Computed values

interstitial O defect in the near-interface region of an amorphous HfO₂/monolayer WS₂ stack, 0.3 Å into the monolayer WS2 from interface 1, bonded to 3 Hf at charge +1, bonded to 3 Hf at charge -2 | r2SCAN+rVV10 (remark: one site in one model; shallow levels aren't counted; includes a wider rearrangement of the stack; the defect moves or rebonds away from this site; its depth differs with its charge) | energetically favored charge state with E_F at the top of the valence band of monolayer WS₂: 0.00 e | net charge of the most stable defect state when the Fermi level is aligned with the CBM of the WS₂ monolayer: -2 e